DFT results

dehydrated a-SiO2 surface carrying free OH groups (1.4 per nm²) alongside strained, exposed Si atoms, C atom (bonded to 2 O and C) of intact adsorbed tBuCOOH, surface coverage 0.69 nm⁻² / HSE06 ΔSCF on r²SCAN+rVV10 geometries (remark: not checked against measurements; one small patch, and a learned potential made the glass; the surface is metastable, as it has a lower form; at best metastable, as a reacted form is lower; less sure, as electrons probably drifted into a level that the hole pulls down) / core-level C 1s binding-energy shift (relative to C bonded to 2 O and C in gaseous tBuCOOH) 1.22 eV
ZnTe, point defect Mg_i / r²SCAN+rVV10 with HSE06 band edges (remark: a lower state may be missing; the guest may have taken a host atom's site; spin-orbit coupling matters here, and is left out) / ε(0/2+) − Ev 1.27 eV / Ec − ε(0/2+) 1.06 eV